Computed values

Formula	Space group	Method	Remark	Mean density of states in a window of roughly ±0.2 eV centred on E_F [states/eV per atom]
ReIr3	P63/mmc	DFT (LDA)	doubtful	0.784
monoclinic Ta2Pt2SiGe	Pm	AM05	-	0.361